Relaxed structures from a DFT study of interstitial Ni at the As core of the perfect 60° dislocation in GaAs (F-43m)

They can include metastable forms and reference structures, such as a clean host or a free molecule. Learned potentials proposed many of the starting structures, and made any amorphous part.

The defect in the dipole's cell (As288Ga288Ni, charge +1, net moment 1 μB), relaxed in r2SCAN:
577
Lattice="18.9511 -19.7375 -0.8986 22.6495 19.7375 0.508 0 0 16.0337" pbc="T T T"
As 24.83 -0.436 -0.235
As 23.026 -3.715 0.003
Ga 18.339 -2.879 -0.006
Ga 25.33 -2.872 0.01
Ga 23.187 -6.178 0.138
As 16.105 -3.758 0.084
As 20.643 -16.863 0.212
Ga 23.021 -16.027 0.208
As 23.187 -13.561 0.237
As 25.607 -10.276 0.23
Ga 20.93 -9.462 0.221
As 20.882 -7.002 0.157
As 27.96 -6.92 0.205
Ga 16.271 -6.201 0.225
As 30.339 -3.433 0.187
Ga 16.123 -16.038 0.27
As 16.275 -13.583 0.329
Ga 25.548 -12.766 0.251
Ga 18.579 -12.746 0.267
As 18.626 -10.291 0.268
Ga 27.951 -9.438 0.269
Ga 30.3 -5.989 0.271
Ga 14.07 -9.482 0.388
As 14.014 -7.058 0.392
Ga 11.643 -3.016 0.417
As 11.135 -0.639 0.382
As 11.786 -10.288 0.514
Ga 32.878 -2.738 0.494
Ga 9.475 -6.369 0.624
As 7.163 -7.049 0.727
As 9.472 -3.986 0.75
As 40.425 -0.439 0.666
As 33.501 -0.317 0.739
Ga 35.913 0.445 0.695
As 36.461 2.867 0.84
Ga 5.17 -2.86 0.88
Ga 32.14 3.971 1.009
Ga 34.445 7.043 0.963
As 5.701 -0.441 1.076
Ga 8.12 0.331 1.072
Ga 1.195 0.439 1.051
As 8.805 2.745 1.135
As 29.904 3.112 1.144
As 32.132 6.359 1.062
Ga 11.325 3.464 1.236
As 11.306 6.013 1.245
Ga 27.564 7.076 1.241
Ga 29.815 10.281 1.166
Ga 13.637 6.943 1.312
As 13.652 9.458 1.27
As 27.523 9.495 1.259
Ga 16.001 10.271 1.348
Ga 25.332 13.586 1.342
As 16.251 2.844 1.448
Ga 25.451 3.743 1.41
As 18.406 6.153 1.405
As 25.315 6.187 1.353
Ga 20.714 6.982 1.403
As 20.67 9.442 1.377
Ga 22.975 10.28 1.352
As 23.028 12.735 1.382
As 16.064 12.759 1.355
Ga 18.425 13.555 1.398
As 25.503 16.038 1.423
As 14.441 -0.554 1.506
As 23.217 2.856 1.497
Ga 18.555 3.69 1.471
As 18.622 16.019 1.46
Ga 20.996 16.861 1.468
As 21.379 -0.453 1.731
Ga 16.659 0.394 1.67
Ga 23.632 0.418 1.725
As 28.276 -0.357 1.77
As 19.541 -3.738 2.003
Ga 21.812 -2.893 1.977
As 26.609 -3.658 2.06
Ga 14.929 -2.934 2.062
Ga 28.953 -2.77 2.119
Ga 30.27 0.906 2.067
Ga 19.535 -16.026 2.224
Ga 22.038 -12.738 2.242
As 22.095 -10.273 2.229
Ga 24.424 -9.456 2.224
As 17.428 -7.022 2.225
As 24.393 -6.98 2.159
Ga 19.71 -6.191 2.153
Ga 26.719 -6.138 2.185
As 17.2 -16.885 2.261
As 19.709 -13.568 2.264
Ga 15.181 -12.732 2.348
As 29.116 -10.316 2.293
Ga 17.486 -9.469 2.277
As 31.475 -6.884 2.306
As 15.2 -10.296 2.377
Ga 12.871 -6.267 2.414
As 12.75 -3.852 2.401
Ga 10.64 -9.521 2.541
Ga 33.854 -6.122 2.454
As 34.015 -3.638 2.505
As 10.615 -7.121 2.601
Ga 36.452 -2.864 2.57
As 36.969 -0.433 2.688
Ga 39.351 0.419 2.679
Ga 6.076 -6.208 2.756
Ga 8.466 -3.092 2.799
Ga 32.572 0.732 2.788
As 6.164 -3.776 2.858
Ga 35.464 3.789 2.864
As 35.54 6.211 2.945
As 2.268 -0.418 3.049
As 33.172 3.087 2.982
As 9.054 -0.722 3.094
Ga 4.644 0.435 3.079
As 5.2 2.862 3.109
Ga 7.643 3.624 3.136
Ga 30.998 7.117 3.089
As 30.966 9.518 3.147
Ga 28.764 3.906 3.165
As 7.754 6.114 3.162
As 28.719 6.312 3.228
Ga 10.129 6.894 3.231
Ga 13.096 0.26 3.335
As 12.654 2.735 3.309
As 14.86 6.159 3.345
As 24.113 9.453 3.348
Ga 12.483 10.325 3.256
Ga 26.395 10.304 3.28
As 26.427 12.74 3.329
As 26.6 2.913 3.421
Ga 14.982 3.694 3.38
As 21.882 6.154 3.413
Ga 17.208 6.96 3.396
Ga 24.163 7.004 3.362
As 17.178 9.438 3.363
Ga 19.509 10.26 3.381
As 19.571 12.725 3.399
Ga 21.901 13.561 3.396
Ga 24.431 16.886 3.442
As 19.78 2.83 3.488
Ga 22.053 3.699 3.486
As 22.096 16.019 3.462
As 17.94 -0.495 3.682
Ga 20.196 0.386 3.702
Ga 27.049 0.498 3.723
As 24.828 -0.436 3.776
As 23.026 -3.715 4.016
Ga 18.38 -2.927 3.992
Ga 25.33 -2.872 4.02
Ga 23.188 -6.179 4.148
As 16.128 -3.767 4.069
As 20.643 -16.863 4.22
Ga 23.021 -16.027 4.217
As 23.187 -13.561 4.246
As 25.606 -10.275 4.239
Ga 20.931 -9.461 4.232
As 20.881 -7 4.17
As 27.959 -6.92 4.213
Ga 16.276 -6.215 4.23
As 30.339 -3.433 4.196
Ga 16.123 -16.038 4.278
As 16.276 -13.583 4.337
Ga 25.549 -12.766 4.261
Ga 18.58 -12.747 4.276
As 18.626 -10.29 4.276
Ga 27.951 -9.439 4.278
Ga 30.3 -5.989 4.279
Ga 14.071 -9.484 4.397
As 14.015 -7.058 4.401
Ga 11.653 -3.009 4.423
As 11.149 -0.629 4.401
As 11.787 -10.288 4.521
Ga 32.879 -2.738 4.502
Ga 9.478 -6.364 4.632
As 7.165 -7.047 4.736
As 40.424 -0.439 4.674
As 33.503 -0.318 4.747
Ga 35.914 0.444 4.703
As 9.48 -3.98 4.763
Ni 14.929 1.343 4.755
As 36.461 2.867 4.848
Ga 5.168 -2.862 4.886
Ga 32.14 3.971 5.017
Ga 34.446 7.043 4.971
As 5.706 -0.443 5.084
Ga 8.127 0.329 5.075
Ga 1.195 0.439 5.058
As 8.809 2.745 5.149
As 32.132 6.36 5.07
As 29.904 3.112 5.152
Ga 27.565 7.077 5.249
Ga 29.817 10.282 5.174
Ga 11.327 3.458 5.282
As 11.304 6.007 5.261
Ga 13.634 6.935 5.342
As 13.652 9.452 5.283
As 27.525 9.496 5.267
Ga 25.331 13.584 5.35
Ga 25.451 3.743 5.42
As 18.399 6.128 5.418
As 25.316 6.187 5.362
Ga 20.711 6.973 5.413
As 20.665 9.435 5.385
Ga 16 10.27 5.357
Ga 22.973 10.274 5.36
As 23.026 12.732 5.39
As 16.063 12.758 5.362
Ga 18.424 13.554 5.406
As 25.501 16.036 5.43
As 23.215 2.856 5.511
As 16.243 3.001 5.504
Ga 18.638 3.656 5.484
As 18.621 16.018 5.467
Ga 20.995 16.861 5.476
As 14.312 -0.635 5.614
Ga 16.783 0.246 5.678
Ga 23.634 0.419 5.739
As 21.378 -0.452 5.755
As 28.277 -0.357 5.78
As 19.539 -3.732 6.034
Ga 21.814 -2.894 5.993
As 26.609 -3.658 6.07
Ga 15.008 -3.027 6.095
Ga 28.953 -2.769 6.128
Ga 30.272 0.905 6.073
Ga 19.536 -16.026 6.232
As 22.095 -10.273 6.239
Ga 24.424 -9.456 6.234
As 17.428 -7.021 6.238
As 24.393 -6.98 6.169
Ga 19.71 -6.19 6.17
Ga 26.719 -6.138 6.194
As 17.2 -16.885 6.269
As 19.709 -13.568 6.273
Ga 22.038 -12.738 6.251
As 29.115 -10.315 6.302
Ga 17.487 -9.469 6.286
As 31.475 -6.883 6.315
Ga 15.182 -12.733 6.356
As 15.201 -10.297 6.386
Ga 12.879 -6.26 6.423
As 12.768 -3.833 6.409
Ga 10.646 -9.517 6.549
Ga 33.854 -6.122 6.462
As 34.015 -3.638 6.513
As 10.62 -7.115 6.608
Ga 36.452 -2.864 6.578
As 36.969 -0.433 6.696
Ga 39.352 0.419 6.687
Ga 6.073 -6.211 6.764
Ga 8.453 -3.098 6.806
Ga 32.572 0.731 6.794
As 6.154 -3.78 6.866
Ga 35.464 3.789 6.872
As 33.173 3.087 6.99
As 35.54 6.211 6.953
As 9.023 -0.727 7.113
As 2.268 -0.418 7.055
Ga 4.644 0.435 7.085
As 5.2 2.862 7.117
Ga 31 7.12 7.098
Ga 7.642 3.623 7.151
Ga 28.765 3.907 7.174
As 7.753 6.113 7.172
As 28.721 6.314 7.236
Ga 10.129 6.896 7.246
As 30.97 9.522 7.156
As 12.65 2.712 7.322
Ga 12.482 10.326 7.268
Ga 26.394 10.304 7.287
As 26.424 12.739 7.338
As 26.601 2.915 7.43
As 14.857 6.164 7.383
As 21.883 6.156 7.423
Ga 17.204 6.962 7.411
Ga 24.164 7.005 7.37
As 17.179 9.44 7.369
As 24.113 9.453 7.357
Ga 19.509 10.261 7.39
As 19.571 12.726 7.407
Ga 21.901 13.561 7.404
Ga 24.431 16.886 7.449
Ga 13.085 0.246 7.502
As 19.778 2.847 7.543
Ga 14.944 3.694 7.477
Ga 22.055 3.702 7.503
As 22.096 16.019 7.469
Ga 20.183 0.402 7.717
Ga 27.05 0.5 7.732
As 17.91 -0.463 7.758
As 24.83 -0.434 7.787
As 23.026 -3.713 8.03
Ga 18.366 -2.909 8.022
Ga 25.331 -2.871 8.03
As 16.129 -3.778 8.141
As 20.643 -16.863 8.228
Ga 23.02 -16.027 8.226
As 25.606 -10.275 8.248
Ga 20.93 -9.461 8.242
As 20.882 -6.999 8.184
As 27.959 -6.919 8.223
Ga 23.188 -6.178 8.158
As 30.339 -3.433 8.204
Ga 16.123 -16.038 8.286
As 16.276 -13.583 8.346
As 23.187 -13.561 8.255
Ga 25.548 -12.766 8.271
Ga 18.58 -12.746 8.284
As 18.626 -10.29 8.286
Ga 27.95 -9.438 8.288
Ga 16.281 -6.224 8.252
Ga 30.3 -5.988 8.288
Ga 14.071 -9.484 8.405
As 14.015 -7.059 8.41
Ga 11.645 -3.018 8.443
As 11.086 -0.654 8.446
As 11.787 -10.288 8.531
Ga 32.879 -2.738 8.511
Ga 9.475 -6.373 8.641
As 7.162 -7.05 8.744
As 40.426 -0.439 8.682
Ga 35.913 0.445 8.712
As 9.471 -3.991 8.763
As 33.501 -0.317 8.755
Ga 5.164 -2.861 8.896
As 36.461 2.868 8.856
Ga 32.14 3.971 9.025
Ga 34.446 7.043 8.979
As 5.692 -0.442 9.096
Ga 8.108 0.334 9.096
Ga 1.196 0.439 9.066
As 32.133 6.36 9.079
As 8.809 2.744 9.16
As 29.904 3.112 9.161
Ga 29.816 10.28 9.182
Ga 11.335 3.46 9.29
As 11.305 6.01 9.271
Ga 27.565 7.076 9.258
As 13.65 9.463 9.298
As 27.523 9.495 9.275
Ga 25.452 3.744 9.43
As 18.405 6.154 9.427
As 25.315 6.187 9.371
Ga 13.632 6.952 9.362
Ga 20.714 6.983 9.422
As 20.669 9.442 9.394
Ga 16.001 10.271 9.366
Ga 22.974 10.28 9.369
As 23.027 12.735 9.398
As 16.064 12.759 9.37
Ga 18.425 13.555 9.414
Ga 25.331 13.586 9.359
As 25.499 16.037 9.439
As 16.246 2.846 9.482
As 23.217 2.859 9.524
Ga 18.551 3.692 9.512
As 18.622 16.019 9.476
Ga 20.996 16.861 9.484
As 14.439 -0.547 9.571
Ga 16.657 0.399 9.695
Ga 23.627 0.42 9.747
As 21.369 -0.446 9.767
As 28.276 -0.356 9.789
Ga 21.809 -2.887 10.004
As 19.535 -3.725 10.051
As 26.609 -3.656 10.079
Ga 14.927 -2.933 10.104
Ga 28.953 -2.768 10.137
Ga 30.271 0.907 10.085
Ga 19.535 -16.026 10.24
As 22.094 -10.272 10.248
Ga 24.423 -9.455 10.242
As 24.393 -6.979 10.179
Ga 19.708 -6.183 10.18
Ga 26.719 -6.136 10.203
As 17.199 -16.885 10.277
As 19.709 -13.568 10.281
Ga 22.037 -12.738 10.259
As 29.115 -10.314 10.311
Ga 17.488 -9.472 10.298
As 17.431 -7.026 10.256
As 31.475 -6.879 10.325
Ga 15.182 -12.732 10.364
As 15.201 -10.296 10.394
Ga 12.871 -6.27 10.434
As 12.747 -3.855 10.423
Ga 33.855 -6.121 10.47
As 34.016 -3.637 10.521
Ga 10.64 -9.523 10.558
As 10.614 -7.124 10.618
Ga 36.453 -2.863 10.587
As 36.97 -0.433 10.704
Ga 39.352 0.419 10.695
Ga 6.074 -6.209 10.773
Ga 8.459 -3.097 10.812
Ga 32.573 0.732 10.805
As 6.158 -3.778 10.873
Ga 35.464 3.789 10.88
As 33.173 3.087 10.998
As 35.54 6.212 10.962
As 9.036 -0.727 11.119
As 2.264 -0.418 11.067
Ga 4.638 0.436 11.1
As 5.198 2.862 11.126
Ga 30.998 7.116 11.106
Ga 7.641 3.622 11.158
Ga 28.764 3.906 11.182
As 7.753 6.113 11.181
As 28.719 6.312 11.245
As 30.965 9.517 11.164
As 12.66 2.71 11.324
Ga 10.128 6.896 11.254
Ga 12.481 10.332 11.28
Ga 26.395 10.305 11.296
As 26.426 12.74 11.346
Ga 13.134 0.24 11.45
As 26.601 2.914 11.439
Ga 14.977 3.645 11.444
As 14.872 6.13 11.373
As 21.884 6.16 11.43
Ga 17.202 6.97 11.417
Ga 24.164 7.008 11.379
As 17.178 9.445 11.379
As 24.114 9.455 11.365
Ga 19.509 10.263 11.398
As 19.572 12.728 11.416
Ga 21.901 13.562 11.413
As 19.767 2.858 11.534
Ga 22.042 3.706 11.509
As 22.096 16.02 11.479
Ga 24.43 16.887 11.459
As 17.898 -0.443 11.734
Ga 20.16 0.412 11.726
Ga 27.046 0.499 11.74
As 24.825 -0.434 11.795
As 23.023 -3.711 12.038
Ga 18.339 -2.88 12.024
Ga 25.328 -2.87 12.039
As 16.105 -3.758 12.116
As 20.641 -16.863 12.237
Ga 23.018 -16.027 12.233
Ga 20.93 -9.459 12.25
As 20.88 -6.997 12.192
As 27.96 -6.918 12.23
Ga 23.186 -6.176 12.167
As 30.34 -3.43 12.213
Ga 16.123 -16.038 12.295
As 23.186 -13.561 12.262
Ga 25.546 -12.765 12.277
Ga 18.58 -12.747 12.294
As 18.627 -10.292 12.297
As 25.606 -10.275 12.256
Ga 27.95 -9.436 12.295
Ga 16.27 -6.201 12.253
Ga 30.3 -5.984 12.297
As 16.275 -13.583 12.354
Ga 14.07 -9.483 12.414
As 14.013 -7.06 12.419
Ga 11.64 -3.016 12.448
As 11.128 -0.642 12.415
As 11.786 -10.289 12.539
Ga 32.88 -2.738 12.519
Ga 9.474 -6.371 12.65
As 40.423 -0.439 12.692
Ga 35.915 0.444 12.72
As 7.162 -7.05 12.753
As 9.469 -3.988 12.774
As 33.504 -0.317 12.764
Ga 5.168 -2.859 12.904
As 36.461 2.868 12.864
Ga 32.14 3.971 13.034
Ga 34.445 7.043 12.988
As 5.702 -0.441 13.103
Ga 8.123 0.332 13.101
Ga 1.193 0.439 13.076
As 32.132 6.359 13.087
As 8.814 2.744 13.165
As 29.904 3.112 13.169
Ga 29.815 10.28 13.191
Ga 11.343 3.458 13.286
As 11.308 6.008 13.275
Ga 27.564 7.076 13.267
As 13.654 9.451 13.3
As 27.523 9.495 13.284
Ga 25.448 3.744 13.437
As 18.404 6.154 13.432
As 25.315 6.188 13.379
Ga 13.643 6.931 13.352
Ga 20.712 6.984 13.429
As 20.67 9.443 13.402
Ga 16 10.274 13.374
Ga 22.975 10.28 13.377
As 23.028 12.736 13.407
As 16.064 12.76 13.38
Ga 18.425 13.556 13.423
Ga 25.332 13.587 13.367
As 25.502 16.038 13.447
As 16.25 2.838 13.482
As 23.213 2.86 13.527
Ga 18.553 3.69 13.511
As 18.621 16.02 13.485
Ga 20.996 16.862 13.493
As 14.447 -0.546 13.557
Ga 16.673 0.39 13.692
As 21.365 -0.443 13.769
As 28.277 -0.357 13.795
Ga 23.622 0.421 13.754
As 19.523 -3.717 14.048
Ga 21.8 -2.884 14.009
As 26.61 -3.658 14.085
Ga 14.931 -2.931 14.098
Ga 28.953 -2.769 14.145
Ga 30.272 0.905 14.088
Ga 24.424 -9.456 14.249
As 24.394 -6.981 14.185
Ga 19.701 -6.175 14.185
Ga 26.719 -6.137 14.21
As 17.199 -16.885 14.287
Ga 19.535 -16.027 14.25
As 19.709 -13.569 14.29
Ga 22.037 -12.739 14.267
As 22.095 -10.274 14.254
As 29.115 -10.313 14.317
Ga 17.485 -9.465 14.304
As 17.425 -7.018 14.256
As 31.475 -6.88 14.33
Ga 15.182 -12.732 14.373
As 15.2 -10.296 14.403
Ga 12.87 -6.266 14.44
As 12.75 -3.851 14.428
Ga 33.855 -6.122 14.479
As 34.016 -3.637 14.531
Ga 10.64 -9.522 14.566
As 10.614 -7.123 14.626
Ga 36.452 -2.863 14.596
As 36.969 -0.433 14.714
Ga 39.351 0.419 14.705
Ga 6.074 -6.209 14.781
Ga 8.458 -3.096 14.821
Ga 32.573 0.731 14.811
As 6.157 -3.778 14.883
Ga 35.464 3.789 14.889
As 33.172 3.086 15.007
As 35.54 6.211 14.971
As 9.041 -0.727 15.127
As 2.266 -0.418 15.074
Ga 4.641 0.435 15.104
As 5.197 2.862 15.133
Ga 30.997 7.116 15.115
Ga 7.639 3.623 15.158
Ga 28.764 3.905 15.19
As 7.753 6.114 15.186
As 30.966 9.518 15.173
As 12.661 2.71 15.324
As 28.719 6.312 15.253
Ga 10.128 6.898 15.254
Ga 12.483 10.329 15.28
Ga 26.395 10.305 15.305
Ga 13.127 0.239 15.418
As 26.601 2.914 15.446
Ga 14.979 3.645 15.435
As 14.874 6.129 15.377
As 21.884 6.159 15.437
Ga 17.204 6.969 15.421
Ga 24.163 7.007 15.387
As 17.179 9.445 15.386
As 24.114 9.455 15.374
Ga 19.51 10.263 15.406
As 19.572 12.728 15.424
As 26.426 12.74 15.355
Ga 21.902 13.562 15.421
As 19.77 2.856 15.535
Ga 22.044 3.705 15.514
As 22.097 16.02 15.487
Ga 24.432 16.886 15.467
As 17.896 -0.442 15.748
Ga 20.159 0.409 15.73
Ga 27.049 0.499 15.746
